DFT results

| Formula | Case | Method | Remark | Result |
|---|---|---|---|---|
| initially bare α-Al₂O₃(0001) slab carrying 2.9 adsorbed HBr per nm² | 1.37 nm² cell | r²SCAN+rVV10 | - | initial mean Bader charge of surface Al later bonded to 1 added Br 2.55 e; mean QTAIM (Bader) atomic charge of surface Al in the modified surface, 1 added Br attached 2.54 e; initial mean bond distance to back-bonded O neighbours, intact bonds, for surface Al that takes up 1 added Br 1.687 angstrom; mean interatomic distance along intact Al–O back bonds in the modified surface, for surface Al binding 1 added Br 1.787 angstrom |
| bare Co(0001) surface | HfCl4 adsorbed on a full inhibitor layer of aniline (bound by aniline → C6H6N* + ½ H2; 2.0 per nm²), 1.47 nm² cell | transition-state theory on optB88-vdW//r²SCAN+rVV10 | not checked against measurements; the inhibitors move aside, over an unknown barrier; with estimated vibrations | Arrhenius E_des for intact molecular desorption at 250 °C 1.88 eV; log10 of the rate coefficient for molecular desorption in s⁻¹ at 150 °C -4.9; log10 of the rate coefficient for molecular desorption in s⁻¹ at 250 °C -0.6; log10 of the rate coefficient for molecular desorption in s⁻¹ at 350 °C 2.3 |
| amorphous InGaZnO_x (In/Ga/Zn molar ratio 10/1/1) | Ga atom (with a share of the trapped electrons; neighbours O at 1.82, 1.89 and 1.89 Å; nearest metal In at 3.05 Å; 1.81 Å from the defect) at an O vacancy (charge 0; the missing O was bonded to 2 In and 1 Ga; nearest metals Ga at 1.8 Å, In at 2.1 Å, In at 2.6 Å, In at 3.1 Å and In at 3.2 Å) | LAK ΔSCF on r²SCAN geometries | not checked against measurements; a learned potential made the glass; it may ionize in a larger cell | ΔBE(Ga 2p) relative to the Ga mean in the defect-free film -0.85 eV |
| gas-phase reaction [Ta(OEt)5]2 → 2 Ta(OEt)5 | - | a collision-limit estimate on ωB97M(2)//PBE0-D3(BJ) | not checked against measurements | log10 of an upper bound on the high-pressure rate constant in s⁻¹ at 200 °C 2.3; log10 of an upper bound on the high-pressure rate constant in s⁻¹ at 300 °C 5.7; log10 of an upper bound on the high-pressure rate constant in s⁻¹ at 400 °C 8.0 |
| adsorption structure of CF₃COOH on bare, non-hydroxylated m-WO₃(001) | coverage 0.92 per nm², intact | HSE06-D3//r²SCAN+rVV10 | not checked against measurements | adsorption energy E_ads (negative = exothermic) -1.02 eV |
| a-InGaZnO₄ cooled at a rate of 270 × 10¹² K/s | O atom (bonded to 1 Ga and 2 Zn; 3.30 Å from the defect) at an O vacancy (charge 0; the missing O was bonded to 1 In and 3 Zn; nearest metals In at 1.4 Å, Zn at 1.7 Å, Zn at 2.1 Å, Zn at 2.4 Å and Ga at 3.7 Å) | r2SCAN | such values missed their lab check; a learned potential made the glass | ¹⁷O quadrupole coupling C_Q (eQV_zz/h) 3.31 MHz; quadrupolar asymmetry parameter η_Q 0.34 |
| HF adsorption on the bare tetragonal-phase SrTiO₃(001) slab, SrO termination | coverage 0.83 per nm², reacted: split into F (on Sr) and H (on O), 1 F-H bond opened | rev-vdW-DF2//r²SCAN+rVV10 | not checked against measurements; the real surface's reconstruction is left out | energy change on reactive adsorption of the gas-phase molecule (negative if exothermic) -2.16 eV |
| α-cristobalite SiO₂(101) surface with a single-silanol density of 4.9 nm⁻² | reaction La-O-H* + Hf(NMe2)4 → La-O-Hf(NMe2)3* + HNMe2 (next cycle's ligand exchange; following O-H* + LaCp3 → O-La(C5H5)2* + CpH and then O-La(C5H5)2* + H2O → O-La(C5H5)(OH)* + CpH and then O-La(C5H5)(OH)* + H2O → O-La(OH)2* + CpH; the grafted La is bonded to two O and two OH of the surface), 1.63 nm² cell | r²SCAN+rVV10 | - | net charge of the reacting O atom from Bader analysis of the transition state -1.31 e; net charge of the reacting H atom from Bader analysis of the transition state 0.56 e; net charge of the reacting Hf atom from Bader analysis of the transition state 2.48 e; net charge of the reacting N atom from Bader analysis of the transition state -1.24 e |
| reaction of HBr with GaCl₂(H₂O)–AsH₂ (model compound for GaAs) that cleaves the Ga–As linkage in aqueous solution | 3 further explicit waters, etchant at 1 mol/L, its parts already together, a path on which the metal first binds the new group | LC-ωPBE-D3(BJ)/SMD//B3LYP-D4 | this method missed its lab check; the change with temperature is unreliable; the metal has fewer neighbors than in many solids, so may react far more easily than its film; the metal may hold too few waters; ωB97M-V's barriers on metals are below measured ones | log10 of the Eyring rate constant per bond (s⁻¹) at 80 °C and 1 M preassociated etchant 7.0 |
| O interstitial defect in the vicinity of the orthorhombic HfO₂(100)/a-SiO₂ interface | 6.2 Å into the amorphous SiO2 from interface 2, bonded to 2 Si at charge 0, bonded to 2 Si at charge -2 | HSE06 | one site in one model; a metastable level; the defect moves or rebonds away from this site; its depth differs with its charge; this method missed its lab check; includes rebonding | ΔQ between the relaxed geometries of charge states 0 and -1 25.7 amu^½ Å |
| tetragonal P42/nmc HfO₂ co-doped with Gd on 3.12% of cation sites and F on 1.56% of anion sites | stress-free, one quasi-random Hf31GdO63F cell | HSE06 on r²SCAN+rVV10 geometries | the same calculation in r2SCAN+rVV10 missed its lab check | energy referenced to the polar Pca21 structure 74.0 meV per formula unit |
| fluorinated m-HfO₂(-111), F areal density 18.3 × 10¹⁴ cm⁻² | reaction HfBr2* + 2 F* → Hf vacancy + HfF2Br2(g) at a top Hf atom (originally bonded to already come out onto the surface, 6.3 Å from its site, and has 6 F), in a rebuilt form of the surface, 1.31 nm² cell | RPBE//r²SCAN+rVV10 | not checked against measurements; the surface has many rebuilt forms, and lower ones may exist; the surface is metastable, as it has a lower form | desorption energy of the volatile etch product 1.13 eV |
| CaGeO₃ in the ilmenite (FeTiO3-type) structure | stress-free, space group R-3 | HSE06 on r²SCAN+rVV10 geometries | not checked against measurements; the ilmenite-type cell's phonons weren't tested | calculated band gap 5.9 eV |
| Si₃₆N₂₂C₂₈H₅₄ model of a-SiCN:H at 39 at% H | reaction Si-C + H2O → Si-OH + H-C of one molecule with one Si-C bond, at one 1.89 Å bond picked as typical, with the attacked Si bonded to 3 N and 1 C, and the leaving C to 2 H and 2 Si at angles of 107°, 110° and 115° to the bond | transition-state theory on r²SCAN+rVV10 | not checked against measurements; the glass is a bond-switching model; no tunnelling or back reaction | base-10 logarithm of the ZPE-inclusive rate prefactor in s⁻¹ at 900 °C 12.1 |
| glassy AlF₃ | reaction Al* + F* + SiBr4(g) → AlBr* + SiFBr3(g) at a top Al atom (originally bonded to 5 F), 1.39 nm² cell | RPBE//r²SCAN+rVV10 | not checked against measurements; one site of one small amorphous model | ligand uptake energy (negative = exothermic) -0.09 eV |
| gaseous IrH(CO) | name: carbonylhydridoiridium | ωB97M-V//ωB97X-D3(BJ) | - | Ir 5d component of the MO emptied upon vertical ionization 74 %; Ir 6s component of the MO emptied upon vertical ionization 24 %; RMS radius of the orbital vacated by vertical ionization 1.3 angstrom |